Computed values

We ran r2SCAN+rVV10 on amorphous Al0.6La0.24Ca0.16O1.42 (remark: a learned potential made the glass) and found that its mean Born charge (Al) is 2.60 e, its mean Born charge (Ca) is 2.40 e, its mean Born charge (La) is 3.89 e and its mean Born charge (O) is -2.02 e.

We ran r2SCAN+rVV10 on amorphous In0.37Sn0.36Zn0.27Ox (remark: a learned potential made the glass) and found that its mean Born charge (In) is 3.31 e, its mean Born charge (O) is -2.11 e, its mean Born charge (Sn) is 4.02 e and its mean Born charge (Zn) is 2.19 e.

When amorphous Mg35Si30B27Al8 oxide is calculated with r2SCAN+rVV10 (remark: a learned potential made the glass), the mean Born charge (Al) is 2.74 e, the mean Born charge (B) is 2.10 e, the mean Born charge (Mg) is 2.04 e, the mean Born charge (O) is -1.65 e and the mean Born charge (Si) is 3.09 e.

When amorphous Sn0.7Ge0.3O2 is calculated with r2SCAN+rVV10 (remark: a learned potential made the glass), the mean Born charge (Ge) is 3.58 e, the mean Born charge (O) is -1.96 e and the mean Born charge (Sn) is 4.10 e.

When amorphous Se0.45Si0.31As0.24 is calculated with r2SCAN+rVV10 (remark: a learned potential made the glass), the mean Born charge (As) is -0.11 e, the mean Born charge (Se) is -1.27 e and the mean Born charge (Si) is 1.93 e.

When amorphous hafnium aluminum oxynitride (Al/(Hf+Al) = 0.05, N/(N+O) = 0.5) is calculated with r2SCAN+rVV10 (remark: a learned potential made the glass), the mean Born charge (Al) is 2.99 e, the mean Born charge (Hf) is 4.83 e, the mean Born charge (N) is -3.30 e and the mean Born charge (O) is -2.72 e.

We ran r2SCAN+rVV10 on amorphous In0.72Sn0.22Zn0.06Ox (remark: a learned potential made the glass) and found that its mean Born charge (In) is 3.28 e, its mean Born charge (O) is -2.13 e, its mean Born charge (Sn) is 3.97 e and its mean Born charge (Zn) is 2.16 e.

We ran r2SCAN+rVV10 on amorphous C47Si46H7 at 2.418 g/cm³ (remark: a learned potential made the glass; the glass is under strong stress) and found that its mean Born charge (C) is -2.44 e, its mean Born charge (H) is -0.16 e and its mean Born charge (Si) is 2.54 e.